First-principles data

[r2SCAN + SOC + Boltzmann transport with a constant mean free path] ScPtIn (P-62m), r2SCAN structure (remark: not checked against measurements): three-axis average of the transverse orbital MR at a field-mean free path product of 100 T nm = 0.82 %, three-axis average of the transverse orbital MR at a field-mean free path product of 1000 T nm = 21 %, orbital contribution to the longitudinal magnetoresistance at Bλ = 100 T nm, averaged over x, y and z = 0.33 %, orbital contribution to the longitudinal magnetoresistance at Bλ = 1000 T nm, averaged over x, y and z = 7.7 %
[r2SCAN + SOC + Boltzmann transport with a constant mean free path] La5Cu4P4O4Cl2 (No. 139), r2SCAN-relaxed structure (remark: not checked against measurements): three-axis average of the transverse orbital MR at a field-mean free path product of 100 T nm = 2.0 %, three-axis average of the transverse orbital MR at a field-mean free path product of 1000 T nm = 91 %, orbital contribution to the longitudinal magnetoresistance at Bλ = 100 T nm, averaged over x, y and z = 0.053 %, orbital contribution to the longitudinal magnetoresistance at Bλ = 1000 T nm, averaged over x, y and z = 0.28 %
[r2SCAN + Boltzmann transport with a constant mean free path] orthorhombic IrSi, r²SCAN geometry, b < a < c setting (remark: not checked against measurements; the lattice has imaginary phonons at 295 K in one or more functionals): three-axis average of the transverse orbital MR at a field-mean free path product of 100 T nm = 0.97 %, three-axis average of the transverse orbital MR at a field-mean free path product of 1000 T nm = 29 %, orbital contribution to the longitudinal magnetoresistance at Bλ = 100 T nm, averaged over x, y and z = 0.29 %, orbital contribution to the longitudinal magnetoresistance at Bλ = 1000 T nm, averaged over x, y and z = 9.0 %
[HSE06 + Boltzmann transport with a constant mean free path] γ''-NbNi3, r2SCAN-relaxed structure (remark: not checked against measurements): three-axis average of the transverse orbital MR at a field-mean free path product of 100 T nm = 0.22 %, three-axis average of the transverse orbital MR at a field-mean free path product of 1000 T nm = 14 %, orbital contribution to the longitudinal magnetoresistance at Bλ = 100 T nm, averaged over x, y and z = 0.17 %, orbital contribution to the longitudinal magnetoresistance at Bλ = 1000 T nm, averaged over x, y and z = 11 %
[r2SCAN + SOC + Boltzmann transport with a constant mean free path] Li2Ga (No. 63), after r2SCAN structural relaxation, unit cell with c < a < b (remark: not checked against measurements): three-axis average of the transverse orbital MR at a field-mean free path product of 100 T nm = 1.3 %, three-axis average of the transverse orbital MR at a field-mean free path product of 1000 T nm = 25 %, orbital contribution to the longitudinal magnetoresistance at Bλ = 100 T nm, averaged over x, y and z = 0.18 %, orbital contribution to the longitudinal magnetoresistance at Bλ = 1000 T nm, averaged over x, y and z = 6.4 %
[LAK + Boltzmann transport with a constant mean free path] LaAu2 (P6/mmm), r2SCAN structure (remark: not checked against measurements; the lattice has imaginary phonons at 295 K in one or more functionals): three-axis average of the transverse orbital MR at a field-mean free path product of 100 T nm = 1.1 %, three-axis average of the transverse orbital MR at a field-mean free path product of 1000 T nm = 37 %, orbital contribution to the longitudinal magnetoresistance at Bλ = 100 T nm, averaged over x, y and z = 0.44 %, orbital contribution to the longitudinal magnetoresistance at Bλ = 1000 T nm, averaged over x, y and z = 8.5 %
[PBEsol + Boltzmann transport with a constant mean free path] CaZn2Ge2 (I4/mmm), r2SCAN structure (remark: not checked against measurements): three-axis average of the transverse orbital MR at a field-mean free path product of 100 T nm = 2.9 %, three-axis average of the transverse orbital MR at a field-mean free path product of 1000 T nm = 68 %, orbital contribution to the longitudinal magnetoresistance at Bλ = 100 T nm, averaged over x, y and z = 1.4 %, orbital contribution to the longitudinal magnetoresistance at Bλ = 1000 T nm, averaged over x, y and z = 19 %
[HSE06 + Boltzmann transport with a constant mean free path] NaHg (No. 63), after r2SCAN structural relaxation, unit cell with c < a < b (remark: not checked against measurements): three-axis average of the transverse orbital MR at a field-mean free path product of 100 T nm = 3.3 %, three-axis average of the transverse orbital MR at a field-mean free path product of 1000 T nm = 69 %, orbital contribution to the longitudinal magnetoresistance at Bλ = 100 T nm, averaged over x, y and z = 1.5 %, orbital contribution to the longitudinal magnetoresistance at Bλ = 1000 T nm, averaged over x, y and z = 24 %
[HSE06 + Boltzmann transport with a constant mean free path] V3B2 (No. 127), r2SCAN-relaxed structure (remark: not checked against measurements): three-axis average of the transverse orbital MR at a field-mean free path product of 100 T nm = 1.3 %, three-axis average of the transverse orbital MR at a field-mean free path product of 1000 T nm = 29 %, orbital contribution to the longitudinal magnetoresistance at Bλ = 100 T nm, averaged over x, y and z = 0.33 %, orbital contribution to the longitudinal magnetoresistance at Bλ = 1000 T nm, averaged over x, y and z = 4.7 %
[r2SCAN + SOC + Boltzmann transport with a constant mean free path] antiperovskite Y3TlC (Pm-3m), r2SCAN structure (remark: not checked against measurements; its Fermi surface is small, so slight doping could change this greatly): three-axis average of the transverse orbital MR at a field-mean free path product of 100 T nm = 7.9 %, three-axis average of the transverse orbital MR at a field-mean free path product of 1000 T nm = 250 %, orbital contribution to the longitudinal magnetoresistance at Bλ = 100 T nm, averaged over x, y and z = 2.8 %, orbital contribution to the longitudinal magnetoresistance at Bλ = 1000 T nm, averaged over x, y and z = 17 %
[HSE06 + Boltzmann transport with a constant mean free path] L12 Pt3Sn, r2SCAN-relaxed structure (remark: not checked against measurements; the lattice has imaginary phonons at 295 K in one or more functionals): three-axis average of the transverse orbital MR at a field-mean free path product of 100 T nm = 0.95 %, three-axis average of the transverse orbital MR at a field-mean free path product of 1000 T nm = 45 %, orbital contribution to the longitudinal magnetoresistance at Bλ = 100 T nm, averaged over x, y and z = 0.072 %, orbital contribution to the longitudinal magnetoresistance at Bλ = 1000 T nm, averaged over x, y and z = 1.1 %
[r2SCAN + SOC + Boltzmann transport with a constant mean free path] LaPtSi2 (No. 63), after r2SCAN structural relaxation, unit cell with c < a < b (remark: not checked against measurements): three-axis average of the transverse orbital MR at a field-mean free path product of 100 T nm = 1.7 %, three-axis average of the transverse orbital MR at a field-mean free path product of 1000 T nm = 43 %, orbital contribution to the longitudinal magnetoresistance at Bλ = 100 T nm, averaged over x, y and z = 0.57 %, orbital contribution to the longitudinal magnetoresistance at Bλ = 1000 T nm, averaged over x, y and z = 12 %
[r2SCAN + Boltzmann transport with a constant mean free path] Sc2Ir (No. 227), r2SCAN-relaxed structure (remark: not checked against measurements): three-axis average of the transverse orbital MR at a field-mean free path product of 100 T nm = 2.7 %, three-axis average of the transverse orbital MR at a field-mean free path product of 1000 T nm = 61 %, orbital contribution to the longitudinal magnetoresistance at Bλ = 100 T nm, averaged over x, y and z = 1.3 %, orbital contribution to the longitudinal magnetoresistance at Bλ = 1000 T nm, averaged over x, y and z = 17 %
[r2SCAN + SOC + Boltzmann transport with a constant mean free path] YNiSn (No. 62), r²SCAN geometry, b < a < c setting (remark: not checked against measurements): three-axis average of the transverse orbital MR at a field-mean free path product of 100 T nm = 3.1 %, three-axis average of the transverse orbital MR at a field-mean free path product of 1000 T nm = 65 %, orbital contribution to the longitudinal magnetoresistance at Bλ = 100 T nm, averaged over x, y and z = 1.3 %, orbital contribution to the longitudinal magnetoresistance at Bλ = 1000 T nm, averaged over x, y and z = 21 %
[HSE06 + Boltzmann transport with a constant mean free path] CaPtSi (No. 198), r2SCAN-relaxed structure (remark: not checked against measurements): three-axis average of the transverse orbital MR at a field-mean free path product of 100 T nm = 0.98 %, three-axis average of the transverse orbital MR at a field-mean free path product of 1000 T nm = 41 %, orbital contribution to the longitudinal magnetoresistance at Bλ = 100 T nm, averaged over x, y and z = 0.51 %, orbital contribution to the longitudinal magnetoresistance at Bλ = 1000 T nm, averaged over x, y and z = 9.5 %
[HSE06 + Boltzmann transport with a constant mean free path] Na2Tl (No. 20), r2SCAN-relaxed structure, a < c < b (remark: not checked against measurements; its Fermi surface is small, so slight doping could change this greatly): three-axis average of the transverse orbital MR at a field-mean free path product of 100 T nm = 5.3 %, three-axis average of the transverse orbital MR at a field-mean free path product of 1000 T nm = 180 %, orbital contribution to the longitudinal magnetoresistance at Bλ = 100 T nm, averaged over x, y and z = 1.8 %, orbital contribution to the longitudinal magnetoresistance at Bλ = 1000 T nm, averaged over x, y and z = 19 %
[HSE06 + Boltzmann transport with a constant mean free path] CaGa2 (No. 194), r2SCAN-relaxed structure (remark: not checked against measurements): three-axis average of the transverse orbital MR at a field-mean free path product of 100 T nm = 1.9 %, three-axis average of the transverse orbital MR at a field-mean free path product of 1000 T nm = 100 %, orbital contribution to the longitudinal magnetoresistance at Bλ = 100 T nm, averaged over x, y and z = 0.23 %, orbital contribution to the longitudinal magnetoresistance at Bλ = 1000 T nm, averaged over x, y and z = 5.3 %
[PBEsol + Boltzmann transport with a constant mean free path] Pt3Tl2 (No. 194), r2SCAN-relaxed structure (remark: not checked against measurements): three-axis average of the transverse orbital MR at a field-mean free path product of 100 T nm = 2.6 %, three-axis average of the transverse orbital MR at a field-mean free path product of 1000 T nm = 87 %, orbital contribution to the longitudinal magnetoresistance at Bλ = 100 T nm, averaged over x, y and z = 0.68 %, orbital contribution to the longitudinal magnetoresistance at Bλ = 1000 T nm, averaged over x, y and z = 12 %
[r2SCAN + Boltzmann transport with a constant mean free path] Pt3Ga (No. 127), r2SCAN-relaxed structure (remark: not checked against measurements): three-axis average of the transverse orbital MR at a field-mean free path product of 100 T nm = 2.1 %, three-axis average of the transverse orbital MR at a field-mean free path product of 1000 T nm = 52 %, orbital contribution to the longitudinal magnetoresistance at Bλ = 100 T nm, averaged over x, y and z = 1.1 %, orbital contribution to the longitudinal magnetoresistance at Bλ = 1000 T nm, averaged over x, y and z = 21 %
[r2SCAN + SOC + Boltzmann transport with a constant mean free path] Ta5B6 (Cmmm), r2SCAN structure, axes a < c < b (remark: not checked against measurements): three-axis average of the transverse orbital MR at a field-mean free path product of 100 T nm = 1.7 %, three-axis average of the transverse orbital MR at a field-mean free path product of 1000 T nm = 50 %, orbital contribution to the longitudinal magnetoresistance at Bλ = 100 T nm, averaged over x, y and z = 0.57 %, orbital contribution to the longitudinal magnetoresistance at Bλ = 1000 T nm, averaged over x, y and z = 13 %
[r2SCAN + SOC + Boltzmann transport with a constant mean free path] BaTl2 (No. 194), r2SCAN-relaxed structure (remark: not checked against measurements): three-axis average of the transverse orbital MR at a field-mean free path product of 100 T nm = 6.5 %, three-axis average of the transverse orbital MR at a field-mean free path product of 1000 T nm = 210 %, orbital contribution to the longitudinal magnetoresistance at Bλ = 100 T nm, averaged over x, y and z = 1.7 %, orbital contribution to the longitudinal magnetoresistance at Bλ = 1000 T nm, averaged over x, y and z = 27 %
[r2SCAN + Boltzmann transport with a constant mean free path] CsAuCl3 (No. 221), r2SCAN-relaxed structure (remark: not checked against measurements; without dispersion, so weakly bound layers or chains may lie too far apart): three-axis average of the transverse orbital MR at a field-mean free path product of 100 T nm = 0.48 %, three-axis average of the transverse orbital MR at a field-mean free path product of 1000 T nm = 22 %, orbital contribution to the longitudinal magnetoresistance at Bλ = 100 T nm, averaged over x, y and z = 0.17 %, orbital contribution to the longitudinal magnetoresistance at Bλ = 1000 T nm, averaged over x, y and z = 2.9 %
[PBEsol + Boltzmann transport with a constant mean free path] LuCuSb2 (No. 129), r2SCAN-relaxed structure (remark: not checked against measurements): three-axis average of the transverse orbital MR at a field-mean free path product of 100 T nm = 3.2 %, three-axis average of the transverse orbital MR at a field-mean free path product of 1000 T nm = 65 %, orbital contribution to the longitudinal magnetoresistance at Bλ = 100 T nm, averaged over x, y and z = 2.0 %, orbital contribution to the longitudinal magnetoresistance at Bλ = 1000 T nm, averaged over x, y and z = 31 %
[LAK + Boltzmann transport with a constant mean free path] Pt7Cu (No. 225), r2SCAN-relaxed structure (remark: not checked against measurements): three-axis average of the transverse orbital MR at a field-mean free path product of 100 T nm = 4.5 %, three-axis average of the transverse orbital MR at a field-mean free path product of 1000 T nm = 66 %, orbital contribution to the longitudinal magnetoresistance at Bλ = 100 T nm, averaged over x, y and z = 3.0 %, orbital contribution to the longitudinal magnetoresistance at Bλ = 1000 T nm, averaged over x, y and z = 42 %